Computed values

With PBEsol, we obtain for Zn4BeS4Te (R3m, no. 160) (ε_[11-20] = -3.6%, uniaxial) a volume of 19.5 Å³ per atom.